First-principles data

At the rev-vdW-DF2 level, cyclo[CH(SiCl$_3$)CHCHCHCH]/CoSi$_2$(111) adsorption system (Si-terminated surface) shows a smallest bond length between C of the adsorbate and Si of the surface of 2.20 angstrom, a largest Cl-Si bond length inside the adsorbate of 2.05 angstrom, a d_Si–C of the adsorbed species of 1.89 angstrom and a d$_{max}$(C-C) within the adsorbate of 1.52 angstrom. According to rev-vdW-DF2, C(ads) on NiSi(111) with mixed Ni–Si termination and 13.0 Si(ads) per nm² already present (periodic surface cell of 1.16 square nanometres) (remark: the surface itself rearranges) has a smallest bond length between C of the adsorbate and Si of the surface of 1.85 angstrom. At the rev-vdW-DF2 level, CH$_2$ adsorbed on C54-TiSi$_2$(111) with Si termination shows a smallest bond length between C of the adsorbate and Si of the surface of 1.88 angstrom, a smallest bond length between C of the adsorbate and Ti of the surface of 2.39 angstrom, a smallest bond length between H of the adsorbate and Ti of the surface of 2.10 angstrom and a largest C-H bond length inside the adsorbate of 1.13 angstrom. At the rev-vdW-DF2 level, HCO* on Si-terminated NiSi$_2$(111) shows a smallest bond length between C of the adsorbate and Si of the surface of 1.92 angstrom, a smallest bond length between C of the adsorbate and Ni of the surface of 2.05 angstrom, a smallest bond length between O of the adsorbate and Si of the surface of 1.73 angstrom, a d_C–H of the adsorbed species of 1.10 angstrom and a d_C–O of the adsorbed species of 1.41 angstrom. At the rev-vdW-DF2 level, C$_2$H$_2$ adsorbed on the Co/Si termination of CoSi(100) shows a smallest bond length between C of the adsorbate and Si of the surface of 1.85 angstrom, a smallest bond length between C of the adsorbate and Co of the surface of 1.99 angstrom, a largest C-H bond length inside the adsorbate of 1.10 angstrom and an internal C-C bond length of the adsorbate of 1.41 angstrom. At the rev-vdW-DF2 level, CH adspecies on the Si termination of tetragonal MoSi$_2$(112) (remark: the surface itself rearranges) shows a smallest bond length between C of the adsorbate and Si of the surface of 1.82 angstrom, a smallest bond length between C of the adsorbate and Mo of the surface of 2.32 angstrom and a d_C–H of the adsorbed species of 1.09 angstrom.